DFT results

PBE0 run on polar orthorhombic HfO2 (Pca21, orthorhombic), V_Hf–Zr_Hf (remark: the host may rearrange around Zr_Hf–v_Hf(-1); Zr_Hf–v_Hf can rearrange into a lower defect; the host may rearrange around v_Hf(-1); v_Hf can rearrange into a lower defect) finished: binding energy (positive = bound) for (Zr_Hf-V_Hf)′ from Zr_Hf^× + V_Hf′ = 0.04 eV